DFT results

Q: What does PBEsol give for Li7NbO6 (R3) (+1% biaxial strain in the (0001) plane)?
A: The mh* (harmonic average over directions) is 1.198 m_e, the strain energy per atom is 1.002 meV per atom and the mean in-plane normal stress in the tension-positive convention is 1.702 GPa.

Q: What does LDA give for ordered Sn0.25Ge0.75S0.25Se0.75 (No. 6) (at a pressure of 4 GPa) (remark: doubtful: the gap is so narrow that the bands may be inverted)?
A: The mh* (harmonic average over directions) is 0.233 m_e.

Task: estimate the r2SCAN result for Cd2Zn4S3Te3 (No. 8) (remark: doubtful).
Answer: mh* (harmonic average over directions) 0.292 m_e

Q: What does r2SCAN give for TiGe3O8 (No. 12) (+1% isotropic strain within the (010) plane)?
A: The mh* (harmonic average over directions) is 1.495 m_e, the strain energy per atom is 2.092 meV per atom and the mean in-plane normal stress in the tension-positive convention is 3.846 GPa.

Q: What does PBEsol+D3(BJ) give for In3Se2S (No. 8)?
A: The mh* (harmonic average over directions) is 0.123 m_e.

Q: What does PBEsol give for ordered W0.75Mo0.25Se1.5Te0.5 (No. 25) (uniaxially strained by +2% along [001]) (remark: doubtful)?
A: The mh* (harmonic average over directions) is 0.971 m_e.

Task: estimate the PBE result for HfGe2SiO8 (No. 44) (at a pressure of 4 GPa).
Answer: mh* (harmonic average over directions) 1.522 m_e

Task: estimate the PBEsol result for InGa2Al3P6 (No. 6) (+1.5% isotropic strain within the (010) plane).
Answer: mh* (harmonic average over directions) 0.302 m_e, strain energy per atom 4.815 meV per atom and mean in-plane normal stress in the tension-positive convention 2.479 GPa